DFT results

DFT-r2SCAN gives Pd15Mg4Ca (P4/mmm, no. 123) a number of 4d electrons per palladium atom in filled states of 9.5 and a DOS-weighted average of E − EF over occupied Pd 4d states of -2.51 eV. r2SCAN+rVV10 gives TlNdSe2 (R-3m) a number of 6s electrons per thallium atom in filled states of 1.9, a barycentre of the filled part of the Tl 6s band referenced to the valence band edge Ev of -4.82 eV, a number of 6p electrons per thallium atom in filled states of 0.9, a number of 5d electrons per neodymium atom in filled states of 1.8, a number of 4p electrons per selenium atom in filled states of 4.6 and a barycentre of the filled part of the Se 4p band referenced to the valence band edge Ev of -2.48 eV.